Simulation summary

| compound | space group | case | theory | remark | result |
|---|---|---|---|---|---|
| α-Bi2Se3 | - | germanium incorporated on the selenium sublattice (Ge_Se), on the 6c site with 3 Bi neighbours at a mean 2.85 Å | HSE | spin-orbit coupling matters here, and is left out; a charge may not be stable; this method missed its lab check | E(0/−2) - E_VBM 0.72 eV; E_CBM - E(0/−2) 0.12 eV |
| Al4Sb3As | #215 | barium incorporated on the aluminum sublattice (Ba_Al), an ordered alloy | HSE | spin-orbit coupling matters here, and is left out; not checked against measurements | acceptor ionization energy (0/−1) 0.53 eV; E_CBM - E(0/−1) 0.89 eV |
| quartz (SiO2) | #154 | vacancy–phosphorus complex (V_Si–P_Si), net spin 1 μB at charge -2 and 0 μB at charge -3, in a metastable form at charge -3 | DD-r2SCAN | one charge is never the lowest (negative U); an unsure charge correction | E(−2/−3) - E_VBM 7.15 eV; E_CBM - E(−2/−3) 3.43 eV |
| Fe_int inside the layer in free-standing InSe monolayer | - | - | r2SCAN+rVV10 | its charges may be different centres; such values missed their lab check | E(+2/+1) - E_VBM -0.33 eV; E_CBM - E(+2/+1) 2.41 eV; (+2/+1) charge transition level relative to the vacuum level -6.60 eV |
| Mo_i in amorphous Ta3N5 | - | mean over cells' lowest sites | r2SCAN+rVV10 on r2SCAN geometries | not checked against measurements; a learned potential made the glass | E(+6/+5) - E_VBM 1.09 eV; E(+5/+4) - E_VBM 1.09 eV; E(+4/+2) - E_VBM 1.21 eV |
| luzonite-type AlGa3As4 | - | ruthenium incorporated on the gallium sublattice (Ru_Ga), an ordered alloy | HSE | less sure for a partly filled d or f shell | E(+1/0) - E_VBM 0.71 eV; donor ionization energy (+1/0) 0.96 eV; acceptor ionization energy (0/−1) 1.14 eV; E_CBM - E(0/−1) 0.53 eV |
| AlN | - | zirconium–calcium complex (Zr_Al–Ca_Al), in its lowest form at each charge | DD-r2SCAN | its two charges lie on unlike sites or axes; not checked against measurements | E(+1/0) - E_VBM 1.17 eV; pressure dependence of the (+1/0) level above E_V, d(E_T − E_V)/dP 3 meV/GPa; shift per unit pressure of the (+1/0) trap depth measured from the conduction band edge, E_C − E_T 41 meV/GPa |
| rhombohedral AlLaO3 | #167 | vacancy–fluorine complex (V_La–F_O), in its lowest form at each charge | HSEsol | not checked against measurements | E(−1/−2) - E_VBM 0.57 eV |
| interstitial O in amorphous In-Ga-Zn oxide (In:Ga:Zn = 1:1:4) | - | at a site where it rests at charge 0 as a peroxide ion, with O bonded to Zn at 2.00 Å, In at 2.20 Å, and O bonded to Zn at 1.97 Å, Zn at 1.99 Å | HSE06 (relaxed in HSE06) | a learned potential made the glass; not checked against measurements, and a related check on crystals missed; one site in one model; includes a lasting rearrangement of the glass | E(0/−2) - E_VBM 1.46 eV |
| Al7GaN8 | #8 | vanadium incorporated on the aluminum sublattice, an ordered alloy, on the 4b site with 4 N neighbours at a mean 1.89 Å | HSE | less sure for a partly filled d or f shell; the host's gap may be too narrow; this method missed its lab check | E(+2/+1) - E_VBM 1.27 eV; E_CBM - E(+2/+1) 3.96 eV; E(+1/0) - E_VBM 2.26 eV; donor ionization energy (+1/0) 2.97 eV; acceptor ionization energy (0/−1) 4.62 eV; E_CBM - E(0/−1) 0.61 eV |
| one W interstitial in porous carbon-doped oxide (SiCOH) with a methyl-to-Si ratio of 2/3 | - | mean over cells' lowest sites | DD-PBE0 on r2SCAN geometries | not checked against measurements; the glass is a bond-switching model; this method may prefer other sites | E(+2/+1) - E_VBM 3.99 eV; E(+1/0) - E_VBM 5.71 eV |
| Al7InN8 | #8 | rhenium incorporated on the aluminum sublattice (Re_Al), an ordered alloy, on the 4b site with 4 N neighbours at a mean 1.90 Å | r2SCAN with HSE06 band edges | spin-orbit coupling matters here, and is left out; less sure for a partly filled d or f shell; the host's gap may be too narrow | E(+2/+1) - E_VBM 2.33 eV; E_CBM - E(+2/+1) 2.20 eV; E(+1/0) - E_VBM 3.22 eV; donor ionization energy (+1/0) 1.31 eV; acceptor ionization energy (0/−1) 3.99 eV; E_CBM - E(0/−1) 0.54 eV |